D019 Rh₃Mo (space group P6₃/mmc, #194); AM05+SOC (remark: doubtful: it includes the strain energy of another functional's geometry); formation enthalpy -0.26 eV/atom
Pb₂CdSe₃ (space group P3̄m1, #164); r2SCAN meta-GGA; electron effective mass m* 0.23 m₀
Sc2TiSnN (space group P4/mmm); BEEF-vdW (remark: doubtful: it includes the strain energy of another functional's geometry); formation enthalpy -1.02 eV/atom
SnCdF₆ (space group Fm3̄m, #225), in the CaSnF₆ lattice; r2SCAN meta-GGA; lowest zone-centre optic mode frequency (negative when imaginary) 17.23 cm⁻¹; average high-frequency dielectric constant 1.988; isotropically averaged refractive index n(λ → ∞) 1.410; double refraction (n_e − n_o) 0.000
PtN₂O₂ (space group R3̄m, #166), at 3 GPa; r2SCAN+rVV10; cell volume per atom 12.4 Å^3/atom
Pt₂SnS₄Se₂ (space group P3m1, #156); HSE06+D3(BJ); cell volume per atom 19.4 Å^3/atom
BiAgBaSe₃ (space group P2₁/m, #11); MS2 (remark: doubtful: it includes the strain energy of another functional's geometry); formation enthalpy -0.93 eV/atom
Sc3RbCu2O6 (space group C2/m); HSE06 hybrid DFT; average bond length from Cu to its 2 closest atoms 1.894 angstrom; average bond length from Rb to its 2 closest atoms 2.382 angstrom
BiSO (space group I4/mmm, #139); r2SCAN meta-GGA (remark: without LO-TO splitting); ω_max(Γ) 518 cm⁻¹
alpha-InCuSe₂, under uniaxial strain of -0.8% in the [110] direction; r2SCAN meta-GGA; average transverse strain 0.257 %
HfPdCuSi2 (space group I-4m2); optB88-vdW; cell volume per atom 15.1 Å^3/atom
Na4KI5 (space group Immm); DFT (PBEsol); computed bandgap energy 3.54 eV